Computed values

NdHg(100)/ZnAs(010); r2SCAN+rVV10; shortest distance across 2.89 Å; interface dipole -1.12 eV
ThRh3(110)/Ba2BiSbO6(11-20); r2SCAN+rVV10; shortest distance across 2.13 Å; interface dipole 0.07 eV
Y2BiO2(103)/Pb3O4(100); r2SCAN+rVV10; shortest distance across 2.15 Å; interface dipole -1.33 eV
MnPt(001)/orthorhombic BaTiO3(100); r2SCAN+rVV10; shortest distance across 1.96 Å; interface dipole 0.11 eV
NbRh3(110)/rhombohedral LaAlO3(10-14); r2SCAN+rVV10; shortest distance across 1.96 Å; interface dipole 0.41 eV
YbHg(111)/BaMg2P2(0001); r2SCAN+rVV10; shortest distance across 2.73 Å; interface dipole 0.87 eV
TaN(11-20) (P-6m2)/SiO2(101) (I-42d); r2SCAN+rVV10; shortest distance across 1.73 Å
ScAs(100)/InS(100); r2SCAN+rVV10; shortest distance across 2.68 Å; interface dipole -0.89 eV